First-principles data

Q: What does r²SCAN give for an In atom (bonded to 6 O at 2.09 to 2.25 Å) in a-In-Ga-O (cation ratio In:Ga = 3:1) (sample 4, generated by quenching, no defect introduced) (remark: such values missed their lab check, which had only other elements; a learned potential made the glass)?
A: The ¹¹⁵In C_Q is 131 MHz and the asymmetry ηQ of the quadrupole coupling tensor is 0.87.